First-principles data

Crystal & Case & Theory & θ_min(F–C–I) [deg] & Largest fluorine–carbon–iodine bond angle [deg] \\
\hline
gaseous CF2ClI & name: chlorodifluoroiodomethane & ωB97X-D3(BJ) & 109 & 110 \\